DFT results

[rev-vdW-DF2] hexagonal BN, biaxially strained by -2.25% in the (0001) plane: lowest zone-center optical phonon frequency (negative if imaginary) = 36.51 cm-1
[LDA] Sb2Se2Te, sheet: lowest zone-center optical phonon frequency (negative if imaginary) = 50.53 cm-1
[r2SCAN] hexagonal close-packed Pb: lowest zone-center optical phonon frequency (negative if imaginary) = 19.75 cm-1
[PBE] wurtzite BP (space group P63mc), -1% biaxial strain in the (0001) plane: lowest zone-center optical phonon frequency (negative if imaginary) = 215.9 cm-1
[PBE] CaPbTi2O6 (space group P4mm), at 7.5 GPa: lowest zone-center optical phonon frequency (negative if imaginary) = 47.44 cm-1, average electronic part of the relative permittivity = 6.697, n_avg (long-wavelength limit, mean over directions) = 2.588, optical anisotropy Δn (n_e − n_o) = -0.128
[Stillinger-Weber (force field)] ordered Hg0.5Cd0.5Se (space group P3m1): lowest zone-center optical phonon frequency (negative if imaginary) = 58.80 cm-1
[GFN1-xTB (tight binding)] TiN, biaxially strained by +0.75% in the (001) plane: lowest zone-center optical phonon frequency (negative if imaginary) = 267.0 cm-1
[PBE] ordered Sc0.5Ga0.5N (space group P3m1), biaxially strained by +1% in the (11-20) plane: lowest zone-center optical phonon frequency (negative if imaginary) = 141.0 cm-1, average electronic part of the relative permittivity = 6.634, n_avg (long-wavelength limit, mean over directions) = 2.576
[MACE-MPA-0 (machine-learned potential)] TaWN2 (space group Pmm2), -0.5% biaxial strain in the (010) plane: lowest zone-center optical phonon frequency (negative if imaginary) = 120.8 cm-1
[PBE+D3(BJ)] ordered W0.5Mo0.5SSe (space group P-6m2), +0.75% axial strain in the [1-100] direction: lowest zone-center optical phonon frequency (negative if imaginary) = 29.11 cm-1
[PBEsol] HgMg2SeTe2 (space group P3m1): lowest zone-center optical phonon frequency (negative if imaginary) = 23.97 cm-1
[PBE+D3] β-GaS (space group P63/mmc): lowest zone-center optical phonon frequency (negative if imaginary) = 22.27 cm-1
[PBE] BaCdF4 (space group R-3m): lowest zone-center optical phonon frequency (negative if imaginary) = 45.34 cm-1
[PET-OMat-S (machine-learned potential)] Hf4Ir7Co (space group C2/m): lowest zone-center optical phonon frequency (negative if imaginary) = -93.50 cm-1
[PBE+D3] wurtzite InAs, biaxially strained by +1% in the (11-20) plane: lowest zone-center optical phonon frequency (negative if imaginary) = 38.61 cm-1
[MACE-MPA-0 (machine-learned potential)] ordered TaHf0.5Ti0.5O4 (space group Immm): lowest zone-center optical phonon frequency (negative if imaginary) = 42.57 cm-1